Simulation summary

We ran r2SCAN meta-GGA on Ir₂CuB (Cmcm, orthorhombic) and found that its density of states at the Fermi level is 0.61 per eV per atom.
When LuTaB₄ (Immm, orthorhombic) is calculated with r2SCAN meta-GGA, the density of states at the Fermi level is 0.12 per eV per atom.
When Pd₁₃Sb₂ (P1̄, triclinic) is calculated with r2SCAN meta-GGA, the density of states at the Fermi level is 0.57 per eV per atom.
When Mg₁₄AlSi (Amm2, orthorhombic) is calculated with r2SCAN meta-GGA, the density of states at the Fermi level is 0.37 per eV per atom.
When TiNb3S6 (P6322) is calculated with r2SCAN meta-GGA, the density of states at the Fermi level is 0.033 per eV per atom.
When SrRh6GeAs3 (P-6m2) is calculated with r2SCAN meta-GGA, the density of states at the Fermi level is 0.44 per eV per atom.
We ran r2SCAN meta-GGA on Sr₂MgSbO₆ (Fm3̄m, cubic) and found that its density of states at the Fermi level is 0.40 per eV per atom.
When La₂MgPd₃Ga₄ (P4̄m2, tetragonal) is calculated with r2SCAN meta-GGA, the density of states at the Fermi level is 0.61 per eV per atom.
We ran r2SCAN meta-GGA on Mo5Al22 (Fdd2) and found that its density of states at the Fermi level is 0.14 per eV per atom.
When PtHg₄ (Im3̄m, cubic) is calculated with r2SCAN meta-GGA, the density of states at the Fermi level is 0.21 per eV per atom.
We ran r2SCAN meta-GGA on MgIn₈Ga₆ (R3̄, rhombohedral) and found that its density of states at the Fermi level is 0.41 per eV per atom.
We ran r2SCAN meta-GGA on NiRh3 (P4/mmm) and found that its density of states at the Fermi level is 1.21 per eV per atom.
We ran r2SCAN meta-GGA on Zr₅SbP₂ (I4/mcm, tetragonal) and found that its density of states at the Fermi level is 0.45 per eV per atom.
We ran r2SCAN meta-GGA on Zn4In2Ga5 (C2/m) and found that its density of states at the Fermi level is 0.35 per eV per atom.
We ran r2SCAN meta-GGA on ZrTaMnRu (P4mm, tetragonal) and found that its density of states at the Fermi level is 0.23 per eV per atom.
We ran r2SCAN meta-GGA on Sr₃Ag₂O₅ (Immm, orthorhombic) and found that its density of states at the Fermi level is 0.20 per eV per atom.